PtNi [P-3m1] by GGA-PBEsol => net moment 0.51 μB/atom; vs experimental value: PtNi (disordered, Fm-3m): saturation moment per atom 0.25 μB (disordered, vibrating sample magnetometer)
Sr2IrSnO6 [P4/mmm] by r²SCAN => net moment 0.10 μB/atom
FeIrP [Amm2], ε_biax = -3% in the (001) plane, all other strains zero by GGA-PBE => net moment 0.68 μB/atom
MnFe2Pt2Ni7 [Pmmm], on the lattice of MnFe2Co2Ni7 by SCAN => net moment 1.32 μB/atom
AgVS2O8 [C2/m] by PBE+U => net moment 0.17 μB/atom
CrRuO3 [R3c] by SCAN (remark: not the ground state) => net moment 0.00 μB/atom
Sc2BiFeO6 [Cm], +1% biaxial strain parallel to (001) by PBE+U => net moment 0.50 μB/atom
NbTiS4, free-standing 2D crystal, keeping the NbWS4 lattice by r²SCAN => net moment 0.17 μB/atom
EuSnN2 [P3m1] by HSEsol => net moment 1.68 μB/atom
K2Cr2MnO7 [P21] by PBE+U => net moment 0.00 μB/atom
hcp Ni [P63/mmc] by GGA-PBEsol => net moment 0.65 μB/atom; vs experimental value: Ni (fcc, Fm-3m): saturation moment per atom 0.61 μB
MnNi2Si [Fm-3m] by GGA-PBEsol => net moment 0.92 μB/atom
CaCu5-type lanthanum pentanickel [P6/mmm] by LAK => net moment 0.34 μB/atom
EuPd2Ge2 [P4/nmm], -1.5% biaxial strain parallel to (110) by GGA-PBE => net moment 1.38 μB/atom
Nb3V2N5 [I4/mmm], -1.5% biaxial strain parallel to (001) by GGA-PBEsol => net moment 0.16 μB/atom
FePd2Ni3 [P4mm] by vdW-DF => net moment 0.88 μB/atom
MgNiTi2O6 [R3], +1% biaxial strain parallel to (0001) by HSE => net moment 0.20 μB/atom
Fe5Rh4Ni [P4/m] by GGA-PBEsol => net moment 2.02 μB/atom
cadmium chromium sulfide thiospinel, -0.5% biaxial strain parallel to (001) by GGA-PBE => net moment 0.86 μB/atom; vs experimental value: unstrained CdCr2S4 (spinel, Fd-3m): saturation moment per atom 0.86 μB
MnPtTe2 [Imm2], +3.6% biaxial strain in the (001) plane, other dimensions held by GGA-PBE => net moment 0.96 μB/atom
Eu4CoSn12 [Im-3m] by PBE+U => net moment 1.74 μB/atom
K2Ti7Mn2O19 [C2/m] by PBE+U => net moment 0.00 μB/atom
CsCl-type cobalt monosilicide, under an applied pressure of 1.5 GPa by r²SCAN => net moment 0.45 μB/atom
Mg3FeSi2O8 [Pmc21], -1% biaxial strain parallel to (001) by GGA-PBEsol => net moment 0.29 μB/atom